Computed values

With HSE06 hybrid DFT, we obtain for C on O's site next to Si on Hf's site in HfO2 (Pca21) (charge +1, spin 1/2, on the O site with 4 Hf at a mean 2.18 Å, about C1 symmetry, nucleus: Hf with 7 O at 2.01 to 2.36 Å, 3.23 Å from the atom with the most spin) (remark: the electron may be partly the host's own; the isotropic part lacks core polarization) a principal ¹⁷⁷Hf hyperfine value (smallest in size) of 11.5 MHz, a principal ¹⁷⁷Hf hyperfine value (middle in size) of 11.9 MHz and a principal ¹⁷⁷Hf hyperfine value (largest in size) of 17.0 MHz.